Simulation summary

Formula  Space group  Method  Remark  Transverse speed of sound in a polycrystal [km/s]  Elastic Debye temperature [K]
Cs₂PoBr₅Cl  No. 107  PBEsol  -  1.139  114.2
WNb  No. 67  PBEsol  -  2.596  340.6
SnIn₃Ag₂  No. 42  PET-OMat-S (machine-learned potential)  -  1.404  164.2
Ga₃LuY₃B  No. 8  PBEsol  -  2.743  328.5
AlInSb₂  No. 10  PBEsol  -  1.432  163.1
FeGa2  Fm-3m  PBEsol  not the ground state; doubtful  2.420  330.6
Al₆GaP₄As₃  No. 160  r2SCAN  -  3.921  466.4
InAl₅Y₆O₁₈  No. 8  PBEsol  -  4.116  598.3
ZnSn₂Pb₂Te₅  No. 156  PBEsol  -  1.715  179.3
BaAg2SiS3Se  P1  PBEsol  -  1.885  221.3
GaHf₃Co₄  No. 229  MACE-MPA-0 (machine-learned potential)  -  2.242  305.6
InMnAgS₃  No. 1  r2SCAN  -  1.878  220.2
ZnCd₅Te₃SSe₂  No. 8  PET-OMat-S (machine-learned potential)  -  1.682  178.5
Al₂B₂P₃Sb  No. 160  PBEsol  -  4.191  532.7
Ti6Ga2BC  C2/m  PET-OMAD-S (machine-learned potential)  -  4.057  553.8
Nb₂Pb₂O₇  No. 36  PBEsol  -  2.480  340.4
Au₂AgPd₉  No. 164  PET-OMat-S (machine-learned potential)  -  1.818  243.0
ZnYGaSe2STe  P1  r2SCAN  doubtful: it relaxed to a cell whose proportions differ from the given one's by over 8%  1.632  179.8
W₂BiAgO₈  No. 2  r2SCAN  -  2.222  309.9
YLuZrP3  Cmcm  PET-OMat-S (machine-learned potential)  -  3.283  394.8
Cd₃BeSe₂Te₂  No. 35  PBEsol  -  1.822  201.2
CuAgGa4As2Te4  C222  PBEsol  -  2.061  230.6
Ti4Bi2SbAs5  Pm  PET-MAD-S 1.6 (machine-learned potential)  -  2.522  310.0
Be2ZnCdSe4  Pc  MACE-MPA-0 (machine-learned potential)  -  2.471  294.2
MgCd2HgS4  Amm2  PBEsol  -  1.858  215.2
CdHg5S2Se4  P1  MACE-MPA-0 (machine-learned potential)  -  1.364  147.8
Sr₂Li₃NaSe₄  No. 8  PET-MAD-S 1.6 (machine-learned potential)  -  2.516  286.4
TlMgAlI2Br4  C2  PBEsol  -  1.224  127.4
Ca2Ru4Ge2AsP  Amm2  HSEsol  -  3.320  427.5
Zr₂HfS₆  No. 12  PET-OMat-S+D3(BJ) (machine-learned potential)  -  2.759  326.3
Fr₂S₃  No. 36  PBEsol  -  1.069  108.8
SnLiCsBr₅Cl  No. 1  PBEsol  -  1.157  117.1